Simulation summary

At the r2SCAN+U level, AgCoF5 (P-1) shows a ρ of 4.56 g/cm^3 and an E_hull (compound itself excluded from the hull) of 5 meV atom⁻¹.
According to r²SCAN, SnNaSb (P63mc) has a ρ of 4.58 g/cm^3 and an E_hull (compound itself excluded from the hull) of -14 meV atom⁻¹.
At the r²SCAN level, Sr2Sb2O2S3 (C2/m) shows a ρ of 4.58 g/cm^3, an E_hull (compound itself excluded from the hull) of 14 meV atom⁻¹ and a cohesive energy Ec of 4.29 eV/atom.
According to PBE, RbAsO2 (Pbcm) has a ρ of 3.68 g/cm^3, an E_hull (compound itself excluded from the hull) of -38 meV atom⁻¹ and a cohesive energy Ec of 4.01 eV/atom.
At the r2SCAN+rVV10 level, CsNiO2 (Cmcm) shows a ρ of 4.38 g/cm^3 and a cohesive energy Ec of 4.19 eV/atom.
At the r2SCAN+U level, FeMg3O4 (P-1) shows a ρ of 4.19 g/cm^3.
According to r2SCAN+U, MnCs2O4 (Pnma) has a ρ of 4.32 g/cm^3 and an E_hull (compound itself excluded from the hull) of -48 meV atom⁻¹.
At the r2SCAN+rVV10 level, NaGeCl3 (P213) shows a ρ of 2.57 g/cm^3, an E_hull (compound itself excluded from the hull) of 27 meV atom⁻¹ and a cohesive energy Ec of 3.24 eV/atom.
According to r²SCAN, AuPS4 (C2/c) has a ρ of 3.47 g/cm^3 and a cohesive energy Ec of 3.32 eV/atom.
At the r2SCAN+rVV10 level, SnMgTl2Se4 (I-42m) shows a ρ of 6.54 g/cm^3, an E_hull (compound itself excluded from the hull) of -6 meV atom⁻¹ and a cohesive energy Ec of 3.33 eV/atom.
According to r2SCAN+rVV10, Mg2(OH)3Cl (Pm) has a ρ of 2.53 g/cm^3, an E_hull (compound itself excluded from the hull) of 58 meV atom⁻¹ and a cohesive energy Ec of 4.22 eV/atom.
At the r²SCAN level, PtMgSi (P-62m) shows a ρ of 8.62 g/cm^3, an E_hull (compound itself excluded from the hull) of 49 meV atom⁻¹, a cohesive energy Ec of 4.74 eV/atom and a total DOS at the Fermi energy of 0.31 per eV per atom.